DFT results

r2SCAN+rVV10 predicts that H$_{2}$Ca$_{2}$O$_{3}$ (P$\bar{3}$m1, No. 164) (uniaxially strained by -1.6% along [11$\bar{2}$0]) has a calculated smallest direct gap of 4.570 eV.
r2SCAN+D3(BJ) gives zirconium niobium iodide (ZrNbI$_{6}$) (P$\bar{3}$1m, No. 162) (remark: doubtful: the cells may be in different spin or electronic states, so their differences needn't come from the stated change) a density of 5.384 g/cm³, a mean distance to the nearest neighbour of 2.856 Å, a lattice constant a of 7.278 Å, a lattice constant c of 6.357 Å and a mean distance from the Nb site to its 6 nearest neighbours of 2.851 Å.